First-principles data

According to r²SCAN, ordered Sn0.5Ge0.5 [Cm, no. 8] has a volume per atom of 28.8 A^3/atom.
At the GGA-PBEsol level, Cd3HgSe4 [Amm2] shows a volume per atom of 28.4 A^3/atom.
At the PET-OMat-S (machine-learned potential) level, Ni2CuAl4 [Amm2, no. 38] shows a volume per atom of 13.4 A^3/atom.
At the HISS level, Ba2Au6Tl3In3 [Pm, no. 6] shows a volume per atom of 25.2 A^3/atom.
According to MACE-MPA-0 (machine-learned potential), HfTiSi [Pnma, no. 62] has a volume per atom of 17.0 A^3/atom.
At the r²SCAN level, Hf4RuZn3 [P4/mmm, no. 123] shows a volume per atom of 17.4 A^3/atom.
At the MACE-MPA-0 (machine-learned potential) level, Ga2Al3BSb5As [Cm, no. 8] shows a volume per atom of 26.7 A^3/atom.
At the r²SCAN level, Pu2TaRh9 [P-3m1, no. 164] (remark: doubtful: a missing or small moment may come from starting with too little spin, or none) shows a volume per atom of 15.2 A^3/atom.
According to r²SCAN, NbIr5Ga4 [P4/mmm, no. 123] has a volume per atom of 14.2 A^3/atom.
At the GGA-PBEsol level, Ta2NbW13 [Amm2, no. 38] shows a volume per atom of 16.0 A^3/atom.
According to SevenNet-l3i5 (machine-learned potential), GeSc2Te4 [I-4m2, no. 119] has a volume per atom of 29.4 A^3/atom.
At the GGA-PBEsol level, Co6BSiGe [P-6] shows a volume per atom of 10.1 A^3/atom.